Simulation summary

Q: What does r²SCAN+rVV10 give for the short-circuited Au/KNbO<sub>3</sub>/Au heterostructure (tetragonal P4mm film, all layers (001)-oriented) (17 cation planes thick, ending in NbO2, fcc Au strained to fit the film, abrupt single-domain model) (remark: not checked against measurements; carriers spilled into the film in r2SCAN+rVV10, so barriers and fields reflect a pinned band edge, not the interface)?
A: The normal component of the zero-field polarisation for the structure at the film's mid-thickness is 20.7 μC/cm2.

Q: What does HSE06 give for the complex formed by the hydrogen interstitial and a vacant gallium site (H<sub>i</sub>–Va<sub>Ga</sub>) in β-gallium(III) oxide (charge -1, spin 1/2, on the Ga site with 4 O at a mean 1.84 Å, about Cs symmetry, nucleus: O with 4 Ga at 1.87 to 2.09 Å, 2.74 Å from the atom with the most spin, mean of 2 alike)?
A: The net p-electron spin within the atom's projector augmented-wave sphere is 0.022 electrons.

Task: estimate the r²SCAN ΔSCF result for the complex formed by a substitutional zinc dopant and a substitutional carbon dopant (Zn<sub>Si</sub>–C<sub>Si</sub>) in diamond cubic silicon (space group Fd-3m) (charge -2, atom: Zn with 1 C at 2.17 Å and 3 Si at 2.41 to 2.42 Å, part of the defect) (remark: such values missed their lab check, which had only other elements; one k-point can split like atoms by about 0.3 eV).
Answer: Zn 2p BE shift referenced to the zinc-on-silicon defect with charge -2 0.15 eV, initial-state term of ΔE<sub>B</sub>(Zn 2p) (reference: Zn on the Si site, defect charge -2) -0.24 eV and final-state component of the Zn 2p CLS (vs. Zn_Si with q = -2) 0.39 eV

Task: estimate the PBE0-D3(BJ) result for the gas-phase reaction Zr(MeCp)I3 → Zr(MeCp)I2 + I.
Answer: Zr-I internuclear distance to the outgoing ligand in the undissociated reactant 2.731 Å, Σ(Wiberg-Mayer bond orders) to the leaving ligand 1.04, inverse compliance constant of the breaking bond 144 N/m, atoms-in-molecules (AIM) charge on the leaving ligand in the reactant -0.55 e and electronic dissociation energy to unrelaxed fragments 375 kJ/mol

Task: estimate the r2SCAN result for Cl substituting for Se at an intrinsic stacking fault (ISF) on (111) in cubic zinc(II) selenide (space group F-43m) (charge state +1) (remark: not checked against measurements).
Answer: dopant segregation energy at the site closest to the fault plane, taken from the side of the polar fault with the lower dopant energy, negative values meaning segregation is favored -0.010 eV and dopant segregation energy at the most favorable site near the fault, taken from the side of the polar fault with the lower dopant energy, negative values meaning segregation is favored -0.013 eV

Q: What does LAK + Landauer transport give for the 70° asymmetric grain boundary (10 -6 -4 1)/(8 -6 -2 -9) containing S solute atoms in close-packed hexagonal Ru (lowest-lying configuration found, 3.97 solute atoms nm⁻²) (remark: the same calculation in r2SCAN missed its lab check on pure metals' clean boundaries; the solute changed the boundary's structure; a lower structure may exist)?
A: The impurity-induced excess boundary resistance (resistance × area) is 0.091 fΩ m², the RA is 0.856 fΩ m², the average reflection probability R for electrons incident from the (10 -6 -4 1) grain is 54.8 %, the average reflection probability R for electrons incident from the (8 -6 -2 -9) grain is 60.2 % and the Landauer–Büttiker conductance per unit area is 0.6714 ×10¹⁵ S/m².

Task: estimate the rev-vdW-DF2 result for SiHCl(ads) on Co(0001) (remark: some starts fell apart, so it may be short-lived).
Answer: d(Si_ads–Co_surf), shortest 2.23 Å, d(Cl_ads–Co_surf), shortest 2.50 Å, intramolecular Si–H bond length of the adsorbed species 1.50 Å and intramolecular Si–Cl bond length of the adsorbed species 2.22 Å

Q: What does optB88-vdW//r²SCAN+rVV10 give for the reaction O-H* + HfCp2Cl2 → O-Hf(C5H5)Cl2* + CpH (HfCp2Cl2 = dichlorobis(cyclopentadienyl)hafnium) at a full inhibitor layer of acetic acid (bound by AcOH + OH* → C2H3O2* + H2O; 3.4 per nm²), less one molecule per cell, on amorphous SiO<sub>2</sub> with 4.1 OH per 100 Å² of surface (supercell area of 1.45 nm²) (remark: not checked against measurements; one patch of a glass that a learned potential made; the slab has a lower form)?
A: The E<sub>TS</sub> relative to the separated reactants is 0.50 eV, the activation energy E<sub>a</sub> referenced to the adsorbed state is 1.71 eV, the TS energy on the inhibited surface relative to that on the uninhibited surface, each at its best site is 0.59 eV, the reaction energy to the adsorbed products, relative to the separated reactants is -0.94 eV and the overall reaction energy, separated reactants to separated products is -0.41 eV.

Task: estimate the ωB97M-V//ωB97X-D3(BJ) result for the gas-phase dissociative ionization e⁻ + Zr(tBu)Cl3 → Zr(tBu)Cl2 + Cl⁺ + 2 e⁻ (remark: not checked against measurements).
Answer: 0 K thermochemical threshold energy 18.03 eV

Task: estimate the DD-PBE0 result for (O<sub>2</sub>)_i in amorphous In–Ga–Zn–O (In:Ga:Zn = 5:1:3) (at a site beside a void where it rests at charge 0 as a triplet O2 molecule, with O bonded to Zn at 2.40 Å, In at 2.62 Å, and O bonded to no metal) (remark: a learned potential made the glass; not checked against measurements, and a related check on crystals missed; one site in one model).
Answer: (2−/0) defect level below the bottom of the conduction band 0.77 eV, (−/0) defect level below the bottom of the conduction band 0.82 eV and (2−/−) defect level below the bottom of the conduction band 0.73 eV

Q: What does r2SCAN give for an O atom (bonded to 1 In, 1 Ga and 2 Zn; 3.73 Å from the defect) at an O vacancy holding two H (charge +2; as one H on metal and a hydroxyl; the missing O was bonded to 2 In and 1 Zn; nearest metals In at 2.0 Å, Zn at 2.5 Å, Zn at 2.8 Å, Zn at 3.7 Å and Ga at 4.0 Å) in amorphous InGaZnO4 of low density (4.75 g/cm³) (remark: such values missed their lab check; a learned potential made the glass; includes a lasting rearrangement of the glass)?
A: The ¹⁷O quadrupolar coupling constant C_Q is 3.74 MHz and the electric field gradient asymmetry parameter is 0.69.

Task: estimate the r²SCAN+rVV10 result for a Ge_2Si≡Ge• centre near the interface of SiO<sub>2</sub> on relaxed Si<sub>0.25</sub>Ge<sub>0.75</sub>(001) (0.5 Å into the Si0.25Ge0.75 from interface 2, total charge 0, reaction: Ge• + H2 → Ge-H + H) (remark: one path at one site in one model; the released atom ends up bonded, not free; the same calculation in HSE06 missed its lab check).
Answer: E<sub>TS</sub> − E(DB⁰) − E(H<sub>2</sub>, gas) 0.83 eV, final-state energy, E<sub>FS</sub>, with the bare neutral dangling bond and H<sub>2</sub> in the gas phase as the energy zero -0.09 eV and ΔE<sub>rxn</sub> (separated reactants → separated products) 1.33 eV

Q: What does r²SCAN + transition-state theory give for O-site vacancy in amorphous quaternary In–Ga–Zn–O, In:Ga:Zn = 2:1:3 (162-atom supercell, sample 2) (remark: a learned potential made the glass; not checked against measurements; corrected for the glass's own relaxation)?
A: The E<sub>a</sub> of defect diffusion in charge state +2, 100–400 °C is 0.79 eV and the log₁₀(D₀ / cm² s⁻¹) for charge state +2, 100–400 °C is -0.7.

Task: estimate the PBE0-D3(BJ)//ωB97X-D3(BJ) result for the polar dissociation of an isolated CHFCl molecule to CFCl⁺ and H⁻ by electron impact (remark: not checked against measurements).
Answer: 0 K thermochemical threshold energy 12.70 eV

Q: What does r²SCAN+rVV10 give for the reaction B-C + H2 → B-H + H-C of one molecule with one B-C bond in SiBCN glass (H atomic fraction 8%, model stoichiometry Si<sub>28</sub>B<sub>24</sub>N<sub>54</sub>C<sub>8</sub>H<sub>10</sub>) (at one 1.61 Å bond picked as typical, with the attacked B bonded to 2 N and 1 C, and the leaving C to 1 B and 3 Si at angles of 102°, 110° and 132° to the bond, at the transition state) (remark: the glass is a bond-switching model; other bonds change too)?
A: The attacked-B Bader charge is 2.15 e, the Bader charge on the leaving C atom is -2.44 e, the q<sub>Bader</sub>(attacking H of the molecule) is -0.32 e and the net atomic charge of the transferred H from Bader analysis is 0.04 e.

Q: What does r²SCAN ΔSCF give for the complex formed by a vacant oxygen site and a fluorine substitutional on oxygen (Va<sub>O</sub>–F<sub>O</sub>) in baddeleyite-type hafnia (charge -1, on the O site with 4 Hf at 2.14 to 2.25 Å and the O site with 3 Hf at 2.04 to 2.14 Å, atom: O with 3 Hf at 2.04 to 2.13 Å, 3.5 Å from the defect) (remark: such values missed their lab check)?
A: The O 1s binding energy shift with respect to the corresponding site in the pristine bulk is -0.53 eV, the O 1s XPS chemical shift vs. the mean of all oxygen sites in the defect-free crystal is -0.78 eV, the O 1s BE shift due to initial-state effects, relative to the same lattice site in the pristine bulk is -0.41 eV and the final-state contribution to the O 1s core-level shift relative to the same site in the perfect crystal is -0.12 eV.

Task: estimate the rev-vdW-DF2//r²SCAN+rVV10 result for the reaction Ru(tmm)(CO)3 → Ru(tmm)(CO)2* + CO* (Ru(tmm)(CO)3 = tricarbonyl(trimethylenemethane)ruthenium) at a full inhibitor layer of acetylacetone (enol) (bound by Hacac → C5H7O2* + H*; 2.6 per nm²) on bare (001) face of TiSi<sub>2</sub> in the C54 structure (Strukturbericht notation) (supercell area of 1.57 nm²) (remark: not checked against measurements; other bonds change too; the inhibitors move aside, over an unknown barrier; the slab has a lower form).
Answer: reaction energy to the adsorbed products, relative to the separated reactants 1.59 eV

Task: estimate the HSE06 result for wurtzite AlN co-doped with Sr (12.5% of cation sites) and Sn (12.5% of cation sites) (no applied stress, one SQS realization with cell contents Al<sub>36</sub>Sr<sub>6</sub>Sn<sub>6</sub>N<sub>48</sub>) (remark: this method missed its lab check).
Answer: computed energy gap (counting any defect levels) 1.98 eV

Q: What does ωB97M-V//ωB97X-D3(BJ) give for gaseous GaHEt2 (name: diethylhydridogallium)?
A: The C 2p contribution to the orbital from which the electron is removed in vertical ionisation is 70 %, the H 1s contribution to the orbital from which the electron is removed in vertical ionisation is 13 %, the Ga 4p contribution to the orbital from which the electron is removed in vertical ionisation is 11 % and the root-mean-square radius of the orbital emptied on vertical ionisation is 2.1 Å.

Q: What does scalar-relativistic ωB97M-V give for an isolated neutral Cl–Tc atom pair (collision: head-on, energy: CM frame, electronic state: lowest found) (remark: not checked against measurements)?
A: The distance of closest approach r<sub>0</sub> at E = 1000 eV is 0.550 Å and the distance of closest approach r<sub>0</sub> at E = 3000 eV is 0.3768 Å.

Q: What does RPBE give for the (431) twin boundary in C11b MoSi2 (remark: not checked against measurements)?
A: The W<sub>sep</sub> is 2.73 J m-2.

Q: What does r²SCAN+rVV10 with PBEsol's Born charges and ε∞ give for SrTiO<sub>3</sub> in its perovskite form ((110) film at -1% biaxial strain, space group Imm2, pseudocubic axes a ≤ b, single domain at 0 K and fixed strain) (remark: this method missed its lab check; a very soft mode makes the permittivity uncertain normal to the film; functionals disagree over twofold along one direction; functionals disagree on whether it's polar; the cell is polar, so this may be a frozen ferroelectric's response; omits the quantum motion that keeps real SrTiO3 non-polar)?
A: The isotropic average of the static dielectric tensor is 730, the static ε<sub>r</sub> perpendicular to the film surface is 1030, the zero-frequency relative permittivity along a is 950, the static κ along the b axis is 960 and the static dielectric constant along c is 271.

Task: estimate the B2GP-PLYP-D3(BJ)//ωB97X-D3(BJ) result for the gas-phase ion-pair formation e⁻ + GaMe(NiPr2) → Ga(NiPr2)⁺ + CH3⁻ + e⁻ (remark: not checked against measurements).
Answer: 0 K thermochemical threshold energy 8.18 eV

Q: What does a collision-limit estimate on r²SCAN-D4//PBE0-D3(BJ) give for the gas-phase reaction AlCl2(StBu) → AlCl2 + StBu (remark: not checked against measurements)?
A: The log10 k<sub>∞</sub> (s⁻¹), upper bound, 200 °C is -19.9, the log10 k<sub>∞</sub> (s⁻¹), upper bound, 300 °C is -13.0 and the log10 k<sub>∞</sub> (s⁻¹), upper bound, 400 °C is -8.2.

Task: estimate the HSE06-D3(BJ)//r²SCAN+rVV10 result for the reaction OH* + Hacac → acac* + H2O (Hacac = acetylacetone (enol)) on OH-covered wurtzite CoO(0001) (5.7 bridging OH/nm²) as a model for the native oxide on Co (supercell area of 1.40 nm²) (remark: not checked against measurements).
Answer: reaction energy to the adsorbed products, relative to the separated reactants -1.45 eV, overall reaction energy, separated reactants to separated products -0.50 eV and energy cost of desorbing the volatile by-product 0.95 eV

Q: What does r²SCAN+rVV10 give for layered hexagonal phase of GaN containing calcium at 16.7% and zirconium at 16.7% of the cation sites, constrained to stay flat (no applied stress, one SQS realization with cell contents Ga<sub>32</sub>Ca<sub>8</sub>Zr<sub>8</sub>N<sub>48</sub>) (remark: not checked against measurements)?
A: The a-axis lattice parameter is 3.500 Å and the c-axis lattice constant is 4.691 Å.

Task: estimate the HSE06 result for a tungsten substitutional on zirconium (W<sub>Zr</sub>) in monoclinic zirconium dioxide (total magnetic moment 2 μB for q = 0 and 3 μB for q = -1) (remark: such energies were too low in their lab check).
Answer: vertical optical ionization energy, electron to the conduction band, initial charge state -1 1.80 eV

Q: What does transition-state theory on optB88-vdW//r²SCAN+rVV10 (no better than guessing on published processes) give for the initial uptake of WF6 with no inhibitor on adsorbate-free TiN(100) paired with non-crystalline Al<sub>2</sub>O<sub>3</sub> bearing 7.2 OH per square nanometre (10 Pa precursor partial pressure) (remark: r2SCAN+rVV10 missed its lab check on sticking probabilities; first steps on ideal surfaces, not a film's selectivity; one patch of a glass that a learned potential made; the limits are for a further step that takes 1 s or no time; the slab has a lower form; this approach missed its lab check on selectivity; uptake on Al2O3 may be too high; uptake on TiN(100) may be too high)?
A: The lower limit of log10(uptake rate on TiN(100) / uptake rate on Al<sub>2</sub>O<sub>3</sub>) at 550 °C is 0.0 and the log10 of the TiN(100)/Al<sub>2</sub>O<sub>3</sub> uptake rate ratio, upper limit, at 550 °C is 1.3.

Task: estimate the ωB97M-V/C-PCM//B3LYP-D4 result for the aqueous reaction CH3C(O)OOH + Si(SiH3)2(OSiH3)2 → CH3COOH + Si(SiH3)(OSiH3)3 (undissociated molecules at 1 mol/L in pure water, no explicit solvent) (remark: checked against only a few measurements).
Answer: Δ<sub>r</sub>G(25 °C) -552.4 kJ/mol

Q: What does r²SCAN+rVV10 give for XeF<sub>2</sub>/θ-TaN(0001), bare Ta termination (coverage 1.12 per nm², reacted: split into Xe (on Ta) and 2 × F (on Ta), 2 Xe-F bonds opened) (remark: this method missed its lab check; the surface is metastable, as it has a lower form)?
A: The reactive adsorption energy relative to the gas-phase molecule (negative = exothermic) is -9.38 eV.

Task: estimate the transition-state theory on r²SCAN+rVV10 (no better than guessing on published processes) result for the initial uptake of tricarbonyl(trimethylenemethane)ruthenium after the inhibitor 3-hexyne (100 Pa; a full layer wherever it stays) on pristine W(110) compared to a-SiO<sub>2</sub> with a surface OH density of 4.1 per nm² (10 Pa precursor partial pressure) (remark: this method missed its lab check on sticking probabilities; first steps on ideal surfaces, not a film's selectivity; one patch of a glass that a learned potential made; the reference surface relaxed to a lower form; the slab has a lower form; this approach missed its lab check on selectivity; uptake on W(110) is rough).
Answer: log10 of the uptake rate ratio of W(110) to SiO<sub>2</sub> at 150 °C -25.8

Q: What does PBE0-D3(BJ) give for the gas-phase reaction InMe2(NHiPr) → InMe2(NH2) + propene (remark: not checked against measurements)?
A: The reaction enthalpy ΔH<sub>r</sub> at T = 298 K is 74.2 kJ/mol and the reaction entropy at a temperature of 298 K and a pressure of 1 bar is 183 J/(mol K).